Simulation summary

[PBEsol on r2SCAN geometries] HfN (hafnium nitride) (space group Fm-3m, #225), Ir atom occupying a N lattice site (remark: not checked against measurements): E_sol(Ir) vs. bulk Ir and N2 = 6.96 eV
[ωB97M-V//ωB97X-D3(BJ)] gas-phase dissociative electron attachment e⁻ + Te(tBu)Cl → Te(tBu)⁻ + Cl (remark: not checked against measurements): thermodynamic energy threshold E_thr at 0 K = 0.96 eV
[DFT-PBEsol] CuAl (space group C2/m), randomly placed F atoms on Cu sites, 6.0 per 100 lattice sites, or 12% of the Cu sites (remark: many defects may have changed form on relaxing): Fermi-level DOS per atom = 0.23 states/(eV atom)
[DFT-r2SCAN] rhombohedral yttrium oxyfluoride, Li interstitial (remark: this charge state isn't settled): shortest Li–F separation, defect charge -1 = 2.00 Å
[LAK on r2SCAN geometries] amorphous oxide of In and Zn in the atomic ratio 1:3, O atom (bonded to 3 In and 1 Zn; 3.00 Å from the defect) at an O vacancy holding one H (charge -1; as H on metal; the missing O was bonded to 1 In and 3 Zn; nearest metals Zn at 1.9 Å, Zn at 2.0 Å, Zn at 2.1 Å, In at 2.2 Å and Zn at 3.1 Å) (remark: such values missed their lab check; a learned potential made the glass; it may ionize in a larger cell; metals trap two of the electrons, and in HSE06 such forms are almost never as stable as charge +1): ¹⁷O QCC (C_Q) = -0.85 MHz
[HSE06 ΔSCF on r2SCAN+rVV10 geometries] a-Al2O3 (7.2 OH/nm²), surface Al atom (bonded to 5 O, and to O of the adsorbate; 1.9 Å below the adsorbate-free surface's top heavy atom) beside intact adsorbed Hf(OEt)4, surface concentration Γ = 0.45 nm⁻² (remark: its lab check passed, but had no case like this; one small patch, and a learned potential made the glass; the surface is metastable, as it has a lower form; a bond of the surface opens): Al 2p3/2 binding energy shift relative to the substrate peak = 0.18 eV
[DFT (LDA)] 0°-aligned GaS bilayer with one layer shifting laterally from AbbA BccB to AbbA CaaC registry, under +2% biaxial strain, stacking listed bottom to top, anions in uppercase (remark: not checked against measurements): shear DW energy (FK model) = 0.741 eV/nm, tensile DW energy (FK model) = 1.174 eV/nm, tensile DW width (FK model) = 6.33 nm
[r2SCAN molecular dynamics] a-HfO2 with 6.7 OH per nm², modified by swapping OH for F at 3.3 per nm², recoil ejection of HfF2 from the surface, HfF2 incl. shared ligands, outward surface-normal kick, 4 Hf-O, 1 F-Hf surface bonds, Hf 1.91 Å below the top atom, 1.19 nm² cell, 0 K (remark: not checked against measurements; may be off, as the trajectory didn't conserve energy well; a learned potential made the glass; the threshold for a recoil of one of its atoms alone could be quite different): threshold kick energy for the Hf to escape as HfF2(OH)2 = 13.5 eV
[binary-encounter-Bethe (BEB) theory on G0W0 levels//ωB97X-D3(BJ)] gaseous Ir(C2H4)2, name: bis(ethylene)iridium (remark: not checked against measurements): total electron impact ionisation cross-section at 8 eV = 0.0944 Å², total electron impact ionisation cross-section at 10 eV = 1.13 Å², total electron impact ionisation cross-section at 12 eV = 2.66 Å², total electron impact ionisation cross-section at 15 eV = 5.27 Å², total electron impact ionisation cross-section at 20 eV = 9.61 Å², total electron impact ionisation cross-section at 30 eV = 15.4 Å²
[harmonic transition-state theory on optB88-vdW//rev-vdW-DF2] surface reaction Ir(hfac)(CO)2* -> Ir(CF3C(O)CC(CF3)O)(CO)2* + H* over the (111) facet of Ir precovered with 23.0 B per nm², 1.61 nm² cell, hfac: hexafluoroacetylacetonate (remark: the same calculation in rev-vdW-DF2 missed its lab check on clean surfaces' barriers; the layer has a lower arrangement that the search missed; the surface itself rearranges; the layer rearranges into a higher form than its reference, and a lower one may exist; the search may have missed a lower arrangement of the layer; may be too fast, as any rise to the separated fragments isn't counted): log10 of the reaction probability per gas-surface collision at 300 °C = 0.0
[PBE0-D3(BJ)//ωB97X-D3(BJ)] gas-phase protolysis Rh(EtCp)(chd) + HBr → Rh(chd)Br + EtCpH, EtCpH: 1-ethylcyclopentadiene, chd: 1,3-cyclohexadiene (remark: the same calculation in ωB97M-V missed its lab check on transition metals' reaction enthalpies): ΔH_rxn at 298 K = 66.5 kJ mol⁻¹
[r2SCAN+rVV10] (2×1) Si(100) with one chlorine atom chemisorbed on each atom of the surface dimers, etch step FNO(g) → F (held as an anion, near the surface but with no covalent bond to it) + NO (near the surface, with no covalent bond to it), with none of the surface's bonds parted, where the NO is held as a cation (the first reaction of FNO near the Si-Si back bond of (*Si)2(*SiCl)SiCl), cell area 1.18 nm² (remark: this method missed its lab check on barriers; a lower path may exist; another bond may react more easily; the saddle may be that of another motion): forward barrier from the adsorbed state = 0.04 eV, E(TS) − E(separated reactants) = -0.18 eV, activation energy of the reverse reaction = 0.08 eV, ΔE‡_overall (maximum of E_j − E_i with state j after state i) = 0.04 eV
[DFT-HSE06] β-Si3N4 (space group P63/m), C on Si's site next to Ti on Si's site, net spin 0 μB at charge -2 and 1 μB at charge -3, in a metastable form at charge -3 (remark: the spin is unsure): offset ΔQ of the potential energy curve minima for charge states -2 and -3 = 1.44 amu^½ Å, maximum atomic displacement between charge states -2 and -3 = 0.18 Å
[ωB97M-V/SMD//B3LYP-D4] the aqueous cleavage of the Si-H bond of SiH2(NH2)-H (a cluster model of hydrogen-rich nitride or polysilazane) by F⁻, 3 further explicit waters, etchant at 1 mol/L, associative path (remark: this method missed its lab check): overall free-energy barrier ΔG‡ (25 °C, largest climb from the reactants or any earlier minimum) = 64.5 kJ mol⁻¹, log10 of the per-bond transition state theory rate in s⁻¹ at 25 °C in 1 M etchant = 1.5, dilute-limit log k at 25 °C (k = second-order Eyring rate constant per bond in M⁻¹ s⁻¹) = 1.5
[DFT-r2SCAN] BaZrO3 (barium zirconate) (space group Pm-3m, #221), mode I cleavage on (110), cubic perovskite, one atomic plane's atoms partitioned between the two cleaved sides, outermost O on each side (remark: not checked against measurements): relaxed W_sep (1×1 cell, total for the two surfaces) = 2.79 J/m²
[TASK] In_Hf near the a-HfO2/a-InGa3Zn2O8 interface, interface 2, depth 0.6 Å into a-HfO2, 6 oxygen neighbors (remark: one site in one model; a metastable level in HSE06; the same calculation in HSE06 missed its lab check): E(0/-1) − E_V, with E_V of amorphous InGa3Zn2O8 = 0.15 eV
[ωB97M-V//r2SCAN+rVV10] (111) surface of CaF2, reaction Ca* + CO(g) → Ca(CO)* at a top Ca atom (originally bonded to 7 F), 1.52 nm² supercell (remark: not checked against measurements): ligand uptake energy (negative = exothermic) = -0.22 eV
[ωB97X-D3(BJ)] exchange reaction HfCl4(g) + GeH4(g) → HfHCl3(g) + GeH3Cl(g): reaction entropy change ΔS at 298 K and a pressure of 1 bar = 28.1 J/(mol K), ΔZPVE from reactants to products = -0.1 kJ mol⁻¹
[r2SCAN+rVV10] amorphous As2Se3, reaction Se-Se + H2 → Se-H + H-Se of one molecule with one Se-Se bond, at one 2.36 Å bond picked as typical, with the attacked Se bonded to 1 Se and 1 As, and the leaving Se to 1 Se and 1 As at an angle of 97° to the bond, at the transition state (remark: a learned potential made the glass; other bonds change too): q_Bader(attacked Se) = -0.10 e, Bader charge of the leaving selenium = -0.44 e, q_Bader(attacking H of the molecule) = -0.13 e, Bader charge of the transferred hydrogen = 0.10 e
[PBEsol + harmonic transition-state theory on rescaled r2SCAN geometries and vibrations] VSi2 (vanadium disilicide) (space group P6222, #180), B hopping between interstitial positions, ∥ [001] (fastest axis), P_B2H6 = P_H2 = 1 bar, dilute behavior assumed, formation of compound phases excluded (remark: not checked against measurements; reaching this path from the most stable site may cost more; beyond the dilute limit, so only a formal value): log₁₀ of the permeability Φ (atoms m⁻¹ s⁻¹) at 800 °C = 11.4
[PBEsol ΔSCF on r2SCAN+rVV10 geometries] hydroxyl-covered anatase TiO2(001) with a terminal OH density of 4.7 × 10¹⁴ cm⁻², O atom (bonded to O and 3 Ti of the surface) of adsorbed atomic O, surface concentration Γ = 0.78 nm⁻² (remark: not checked against measurements; the real surface's full reconstruction is left out; a bond of the surface opens; less sure, as electrons probably drifted into a level that the hole pulls down): ΔBE(O 1s) vs. gas-phase H2O (reference O bonded to 2 H) = -1.45 eV
[transition-state theory on r2SCAN+rVV10] hydroxylated α-cristobalite SiO2(101) with 4.9 single silanols per nm², reaction O-Ni(C5H5)* + H2S → O-Ni(SH)* + CpH (co-reactant's ligand exchange; following O-H* + NiCp2 → O-Ni(C5H5)* + CpH; the grafted Ni is bonded to one O of the surface), 1.63 nm² supercell (remark: this method missed its lab check on barriers; a spin crossing wasn't calculated; the products lie above the transition state): log10(k/s⁻¹) from the adsorbed state at 300 °C = 5.0, log10(k/s⁻¹) from the adsorbed state at 400 °C = 6.1
[DFT-r2SCAN] Ti3SiC2 (titanium silicon carbide) (space group P63/mmc, #194), Na atom occupying a Ti lattice site, lowest-energy inequivalent site: net Bader charge of sodium = 0.79 e, Na magnetic moment = 0 μ_B, defect relaxation volume = 8.9 Å^3, closest Na-C contact = 2.41 Å, closest Na-Si contact = 2.83 Å, closest Na-Ti contact = 3.10 Å
[rev-vdW-DF2//r2SCAN+rVV10] (110) surface of MgF2, ligand transfer F* + SiHCl(CH3)2 → Cl* + SiHF(CH3)2, which hands Cl to a top Mg atom (originally bonded to 5 F), 1.58 nm² supercell (remark: not checked against measurements): energy of the lowest-energy bound state located relative to the separated reactants = -1.06 eV
[r2SCAN+rVV10] ZrO2:(Sc,H) in the polar Pca2₁ phase, 3.12% cation-site Sc and 1.56% anion-site H, stress-free boundary conditions, one quasirandom Zr31ScO63H simulation cell, whole-cell polarization switching that swaps polar and spacer layers (remark: not checked against measurements): ΔE(reversed − initial), same dopant site occupancy = 9.7 meV per formula unit, c-axis spontaneous polarization, half the polarization change on switching = 52.8 μC/cm²
[rev-vdW-DF2] SiH2CH3 adsorbed on Si-terminated TaSi2(10-12) precovered with 9.2 Cl per nm², 1.53 nm² cell (remark: the surface itself rearranges; the layer rearranges into a higher form than its reference, and a lower one may exist; an adsorbed state may be short-lived; the layer has a lower arrangement that the search missed; may include a further rebuilding of the surface; the layer is metastable): shortest bond from adsorbate Si to surface Si = 2.38 Å, carbon–hydrogen bond length in the adsorbate = 1.10 Å, carbon–silicon bond length in the adsorbate = 1.87 Å, silicon–hydrogen bond length in the adsorbate = 1.49 Å
[r2SCAN with half a core hole] amorphous In-Ga-Zn-O (In:Ga:Zn = 1:4:1), O atom (of a hydroxyl; neighbours Ga at 2.03 Å (which has 5 O), In at 2.22 Å (6 O), In at 2.23 Å (5 O); H at 0.963 Å; 0.96 Å from the defect) at interstitial H (charge +1; as a hydroxyl; nearest metals Zn at 2.4 Å, Ga at 2.5 Å, Ga at 2.5 Å, In at 2.7 Å and In at 2.8 Å), 1 eV broadening, energies calibrated against the measured ZnO peak (remark: such values missed their lab check; a learned potential made the glass): O K-edge absorption threshold (taken at a cross-section of 0.25 Mb) = 533.81 eV, spectral centroid E_c of the oxygen K-edge absorption in the range 528 to 548 eV = 540.36 eV, position of the 1st of 3 absorption peaks at the O K edge = 535.5 eV, O K-edge absorption peak energy (2nd of 3 peaks) = 537.3 eV, O K-edge absorption peak energy (3rd of 3 peaks) = 543.3 eV
[DFT-r2SCAN] monoclinic ZrO2 (space group P21/c), As on O's site, on the O site with 3 Zr neighbours at a mean 2.09 Å, net spin 0 μB at charge +1 and 1 μB at charge 0, in a metastable form at charge +1 (remark: it has rearranged away from the named sites; a lower electronic state was found; one charge is never the lowest (negative U); the carrier changes its orbital on the way; from an extrapolated curve; such barriers missed their lab check, and real ones can be far lower): E_b,n (classical, CC diagram, q = +1 before capture) = 0.01 eV
[DFT-HSE06] cubic scandium oxide, Mg–F defect pair (Mg_Sc–F_O), ground-state configuration in each charge state (remark: not checked against measurements): V_rel (q = 0) = -0.9 Å^3, (dE_f/dε_∥)_min over orientations, (001) biaxial strain, tension positive, q = 0 = 6 meV/%, max. slope of formation energy vs. (001) biaxial tensile strain across orientational variants of the defect, charge 0 = 18 meV/%, strain sensitivity of the defect formation energy under [110] uniaxial tensile stress, signed minimum over orientations (q = 0) = -4 meV/%, strain derivative of the defect formation energy for uniaxial stress along [110] (tensile strain positive), charge state 0, maximum over defect orientations = 11 meV/%
[PW6B95-D3(BJ)//ωB97X-D3(BJ)] gas-phase protolysis Cu(dmap)2 + HI → Cu(dmap)I + Hdmap, Hdmap: 1-dimethylamino-2-propanol, dmap: 1-dimethylamino-2-propoxide (remark: the same calculation in ωB97M-V missed its lab check on transition metals' reaction enthalpies): ΔH_rxn at 298 K = -36.1 kJ mol⁻¹
[DFT-r2SCAN] amorphous In-Ga-Zn oxide (In:Ga:Zn = 5:1:6), O atom (bonded to 1 In and 3 Zn; 3.02 Å from the defect) at an O vacancy holding one H (charge -1; as H on metal; the missing O was bonded to 2 In and 2 Zn; nearest metals Zn at 2.0 Å, In at 2.0 Å, Zn at 2.2 Å, In at 2.4 Å and Zn at 3.1 Å) (remark: not checked against measurements; a learned potential made the glass; it may ionize in a larger cell; metals trap two of the electrons, and in HSE06 such forms are almost never as stable as charge +1; without the cell's charged background, about 0.2 eV higher per unit of positive charge; with the core hole its sign may differ): initial-state chemical shift of the O 1s binding energy from its mean in the defect-free film = 0.25 eV, change in the atom's initial-state O 1s binding energy on introducing the defect = 0.06 eV
[PBEsol on HSE06 geometries] SiO2-covered Si(001) (model #2), interstitial H (charge 0; spin moment 1 μB; 0.1 Å into the Si from the interface; nearest its centre are H at 0.0 Å, Si at 1.5 Å and Si at 2.3 Å) in a stack (remark: atoms' shifts narrowly missed their lab check; one small model of the interface): initial-state Si 2p core-level shift (CLS) in binding energy due to the defect for a single atom at 3.8 Å from its centre (higher in value of 2 inequivalent sites there) = 0.12 eV, defect-induced O 1s core-level binding-energy shift without final-state effects, for an individual atom 3.8 Å from the defect centre = -0.04 eV, defect-induced Si 2p core-level binding-energy shift without final-state effects, for an individual atom 3.9 Å from the defect centre = -0.08 eV